{"compound": "hydroxylated wz-ZnO(0001) with 5.6 bridging OH per nm²", "system": "reaction OH* + MeOH → OMe* + H2O (surface group's replacement), 1.08 nm² cell", "method": "ωB97M-V//r²SCAN+rVV10", "remark": "not checked against measurements; the polar slab has an unscreened field; the product isn't quite the equation's", "ΔE_rxn from the separated reactants to the separated products [eV]": 0.15, "pre-desorption reaction energy, from separated reactants to adsorbed products [eV]": -1.12, "desorption energy of the volatile product [eV]": 1.27}
{"compound": "unpassivated Co(0001) surface", "system": "reaction SiH3(NiPr2) → SiH3* + NiPr2* (dissociative adsorption), 0.84 nm² cell", "method": "rev-vdW-DF2//r²SCAN+rVV10", "remark": "not checked against measurements; crowded by its periodic images", "E(product) − E(separated reactants) [eV]": -1.91}
{"compound": "HCOOH* → CHOH* + O* on Mo(321) precovered with 7.2 Cl/nm²", "system": "1.11 nm² cell", "method": "RPBE//rev-vdW-DF2", "remark": "not checked against measurements; the layer rearranges into a higher form than its reference, and a lower one may exist", "ΔE of reaction with adsorbates at infinite separation [eV]": -1.04}
{"compound": "scission of surface-bound CH3OH into surface-bound CH3 and OH on Rh(111) predosed with F to 11.9 atoms/nm²", "system": "1.01 nm² cell", "method": "r²SCAN+rVV10//rev-vdW-DF2", "remark": "not checked against measurements; the slab's lower magnetic state isn't used", "ΔE of reaction with adsorbates at infinite separation [eV]": 1.24}